Simulation summary

methylated amorphous SiO<sub>2</sub> as a model for SiOCH, with 2.8 Si–CH<sub>3</sub> nm⁻² and 1.4 OH nm⁻², reaction phenol → OPh* + H* (by O-H scission, opening one of the surface's Si-O bonds), 1.45 nm² supercell / r²SCAN+rVV10 (remark: one patch of a glass that a learned potential made; the slab may have a lower form) / length of the new H-O bond in the product 0.97 Å / length of the new O-Si bond in the product 1.63 Å